compound, symmetry, system, theory, result
GeSb2S4, -, "2D sheet, isotropic in-plane strain of -1%", PBEsol, mean distance to the nearest neighbour 2.626 Å; height between the outermost atoms 9.916 Å; shortest distance from Sb to its first shell of neighbours 2.630 Å; longest distance from Sb to its first shell of neighbours 2.852 Å
MgSnGe2N4, No. 8, under 5 GPa pressure, LDA, mean electron mass 0.53 m_e
Ge2Bi2SeTe4, Cm, +1% biaxial strain in the (001) plane, r²SCAN, hole mass (harmonic mean over directions) 0.117 m_e
TiWO5, No. 38, -, LDA, volume 13 Å³/atom